First-principles data

| crystal | symmetry | case | functional | remark | result |
|---|---|---|---|---|---|
| LaNaOS | P4/nmm | - | DFT-PBEsol | without LO-TO splitting | top zone-centre optical mode 477 cm^-1 |
| Sc₂Zn₃Ge | R3̄m | - | DFT-r2SCAN | - | calculated Eg 0.00 eV |
| In₅AlN₆ | P4̄m2 | - | DFT (LDA) | - | formation enthalpy -0.42 eV/atom |
| AlBN2 | Pm | +3.6% biaxial strain in the (100) plane, other dimensions held | rev-vdW-DF2 | - | strain energy 38.67 meV/atom; mean biaxial stress (tension positive) 17.18 GPa |
| MgCdTe₂ | P4̄m2 | - | DFT-r2SCAN | - | atomic volume 34.5 Å³ per atom |
| Ba₃Ga₂O₆ | I4/mmm | - | DFT-HSE06 | - | density 6.359 g/cm^3; average nearest-neighbour interatomic distance 2.158 angstrom; cell parameter a 3.954 angstrom; c-axis lattice parameter 21.63 angstrom; first-shell ⟨d⟩ at the Ba site 2.789 angstrom |
| HfSn₂O₆ | P3̄1m | uniaxial [0001] strain of +2.4%, laterally clamped | LC-ωPBE | - | calculated smallest direct gap 10.55 eV; strain energy 5.569 meV/atom; tension-positive uniaxial stress 6.176 GPa |
| Mo₂RhCu | Pmmm | - | DFT-PBEsol | - | polycrystalline transverse sound velocity 3.160 km s⁻¹; Debye characteristic temperature from elastic data 438.8 K |
| Al2Sc3N5 | C2/m | - | mBEEF | - | atomic volume 10.3 Å³ per atom |
| TaNbCN | Pmn2₁ | - | mBEEF | - | calculated Eg 0.00 eV |
| CrB-type scandium monosilicide | Cmcm | uniaxial strain ε = -2% along [010] | DFT (LDA) | - | atomic volume 17.0 Å³ per atom |
| InGa2AlP4 | P-42m | +1% biaxial strain in the (001) plane, other dimensions held | DFT-PBEsol | doubtful | ⟨ε∞⟩ 10.37; n_avg (long-wavelength limit, mean over directions) 3.220 |
| In₂GaAlSbAs₂P | Cm | - | WC | doubtful: it includes the strain energy of another functional's geometry | formation enthalpy -0.21 eV/atom |
| RuCuO₃ | Pmmm | - | r2SCAN+rVV10 | - | atomic volume 11.0 Å³ per atom |
| CrAu₅ | P2/m | - | SCAN+rVV10 | not the ground state | density of electronic states g(E) within roughly 0.2 eV on either side of the Fermi level 0.344 states/eV per atom; electron spin polarization in an energy window around EF 4.83 %; highest spin moment of any atom 3.902 μ_B |
| In2BiSbS2 | Cm | - | rVV10 | - | Hill shear modulus 8.93 GPa; Young's modulus (Voigt–Reuss–Hill average) 23.18 GPa; VRH Poisson's ratio 0.298 |